1. FeCu2Au (space group R-3m): GGA-PBEsol formation energy 0.2 eV per atom
2. Re7Fe (space group Fm-3m): r²SCAN (remark: doubtful) formation energy 0.1 eV per atom
3. GaBAs2 (space group R3m): GGA-PBEsol formation energy 0.0 eV per atom
4. Ta4ReWMnCu (space group Pmm2): HSE formation energy 0.0 eV per atom